First-principles data

4H-decorated Si vacancy near the Si₃N₄/Si(001) interface, 3.8 angstroms inside the silicon from interface 1 by DFT-HSE06 (remark: one site in one model; the defect moves or rebonds away from this site; includes a wider rearrangement of the stack; the carrier is trapped on other atoms nearby; not checked against measurements) => total energy gain from adding 4 free H atoms, charge state 0 throughout 11.87 eV, binding energy vs. 4 free H atoms (bound if > 0), Fermi energy at the centre of the Si gap 11.87 eV
AlN(101̄0) passivated with one OH group on every outermost Al and one H atom on every outermost N, band of the Al-O stretch of OH bonded to Al (mixed with the bend of OH bonded to Al; motion of the slab's own bonds; 4 modes per cell) at the reacting site before the step O-H* + MoO2Cl2 → O-MoO2Cl* + HCl, cell area 0.9 nm² by r2SCAN+rVV10 => avg. bond length (stretching bonds) 1.735 Å, k∥ (Cartesian, interatomic, along the bond) 19.3 eV/Å², contribution of the assigned motion to the band 71 %
short-circuited HfN(111)/HfO₂(001)/HfN(111) capacitor with a polar Pca2_1 film and N-terminated electrodes, film of 8 cation layers, rocksalt HfN strained to the film lattice, monodomain with sharp interfaces, P relative to cubic fluorite, layers numbered from one interface to the other in the direction of P by r2SCAN+rVV10 (remark: not checked against measurements; the electrode is strained by up to 5.8%; an electrode reconstructed) => avg. cation Bader charge, cation plane no. 7 2.64 e, avg. cation Bader charge, cation plane no. 8 2.53 e
amorphous In-Ga-Zn oxide (In:Ga:Zn = 1:4:1), Ga atom (bonded to 4 O and 1 H; to 5 O without the defect; 1.82 Å from the defect) at an O vacancy holding two H (charge +2; as one H on metal and a hydroxyl; the missing O was bonded to 3 Ga and 1 Zn; nearest metals Ga at 1.8 Å, Ga at 2.0 Å, Ga at 2.4 Å, Zn at 2.7 Å and Ga at 3.5 Å) by LAK on r2SCAN geometries (remark: such values missed their lab check; a learned potential made the glass) => ⁷¹Ga C_Q 8.4 MHz